First-principles data

crystal	case	method	remark	initial-state Ga 1s core-level shift (CLS) from the mean Ga binding energy in the defect-free film [eV]	defect-induced initial-state shift in the Ga 1s binding energy of the same atom [eV]
non-crystalline InGaZnO4	Ga atom (bonded to 4 O; 3.35 Å from the defect) at an O vacancy (charge +2; the missing O was bonded to 2 In and 1 Zn; nearest metals In at 1.9 Å, In at 2.3 Å, Zn at 2.4 Å, Ga at 3.4 Å and Ga at 3.5 Å)	r2SCAN	not checked against measurements; a learned potential made the glass; includes a lasting rearrangement of the glass; without the cell's charged background, about 0.2 eV higher per unit of positive charge; with the core hole its sign may differ	-0.14	-0.09
non-crystalline Ga2O3	Ga atom (bonded to 4 O; 3.69 Å from the defect) at an O vacancy (charge +2; the missing O was bonded to 3 Ga; nearest metals Ga at 2.1 Å, Ga at 2.4 Å, Ga at 3.0 Å, Ga at 3.2 Å and Ga at 3.5 Å)	r2SCAN	not checked against measurements; a learned potential made the glass; the structure isn't a minimum in HSE06; includes a lasting rearrangement of the glass; without the cell's charged background, about 0.2 eV higher per unit of positive charge; with the core hole its sign may differ	-0.02	0.08
amorphous indium gallium zinc oxide with an atomic ratio of In:Ga:Zn = 1:3:2	Ga atom (neighbours O at 1.81, 1.83 and 1.84 Å; H at 1.68 Å; nearest metal Ga at 2.86 Å; 1.68 Å from the defect) at an O vacancy holding two H (charge +2; as one H on metal and a hydroxyl; the missing O was bonded to 2 Ga and 1 Zn; nearest metals Ga at 1.9 Å, Ga at 2.0 Å, Zn at 2.9 Å, Ga at 3.3 Å and Ga at 3.3 Å)	r2SCAN	not checked against measurements; a learned potential made the glass; without the cell's charged background, about 0.2 eV higher per unit of positive charge; with the core hole its sign may differ	0.91	0.87
amorphous Ga-Zn oxide (Ga:Zn = 2:1)	Ga atom (bonded to 5 O; to 4 O without the defect; 2.51 Å from the defect) at interstitial H (charge -1; as a hydroxyl; nearest metals Ga at 2.4 Å, Ga at 2.4 Å, Ga at 2.5 Å, Ga at 2.5 Å and Ga at 2.6 Å)	r2SCAN	not checked against measurements; a learned potential made the glass; metals trap two of the electrons, and in HSE06 such forms are almost never as stable as charge +1; without the cell's charged background, about 0.2 eV higher per unit of positive charge; with the core hole its sign may differ	0.28	-0.13